Calculated properties

Formula, Space group, System, Method, Remark, Substitution energy E_sub [eV]
Ti₄Ru₃Cu, No. 47, "point defect Ta(Ti) (next to 4 Cu and 4 Ru), sublattice concentration 1/16", BEEF-vdW, doubtful: it includes the strain energy of another functional's geometry, 0.52
K₂NaRhH₆, No. 164, "point defect Ba(K), sublattice concentration 1/12", DFT-r2SCAN, -, -0.11
L12 AuCu₃, No. 221, "point defect Mg(Cu), sublattice concentration 1/24", PET-OMAD-S (machine-learned potential), -, -0.58
In3Ga3B2As8, Pm, "Si substituting for In (site 1 of 3), 1 in 6", DFT-PBEsol, doubtful, 0.61
Cs₃RbCu₂As₂, No. 6, "point defect Ba(Rb), sublattice concentration 1/4", DFT-PBEsol, -, -0.07
Bi₂Sn₃As₆, No. 8, "point defect Pb(Sn) (site 3 of 3), sublattice concentration 1/9", DFT-PBEsol, -, 0.08
Cu₇In, No. 225, "point defect Fe(Cu) (next to 10 Cu and 2 In), sublattice concentration 1/28", DFT-r2SCAN, -, 0.63
Co₇Al₁₂, No. 2, "point defect Ge(Al) (site 4 of 6), sublattice concentration 1/24", DFT-PBEsol, -, 0.02
AlGeP, No. 156, "point defect Sn(Ge) (next to 1 Al and 3 Ge), sublattice concentration 1/8", DFT-r2SCAN, -, 0.60
L12 MnNi3, Pm-3m, "Ge substituting for Ni, 1 in 24", TM, doubtful: it includes the strain energy of another functional's geometry, -1.04
MgCd₂HgTe₄, No. 121, "point defect Al(Hg), sublattice concentration 1/4", DFT-HSE06, doubtful: it includes the strain energy of another functional's geometry, 0.65
Pb8S3Se4Te, P4/mmm, "Br substituting for Se (site 2 of 2), 1 in 8", DFT (LDA), doubtful, -0.16
Ni₂Au₂In, No. 15, "point defect Ag(Au) (next to 2 Au, 2 In and 6 Ni), sublattice concentration 1/12", mBEEF, doubtful: it includes the strain energy of another functional's geometry, 0.43
hexagonal YSi₂, -, "point defect In(Y), sublattice concentration 1/8", DFT-HSE06, -, 3.79
HgZn₂S₃, No. 4, "point defect Li(Hg), sublattice concentration 1/4", r2SCAN+D4, -, -1.27
ZrNiGe, No. 129, "point defect As(Ge), sublattice concentration 1/8", DFT-HSE06, -, -0.82